First-principles data

## monoclinic Y3Ag3Al8 [C2/m], point defect Zn(Al) (5-fold site), 1/16 substitution
r²SCAN results
substitution energy: -0.2 eV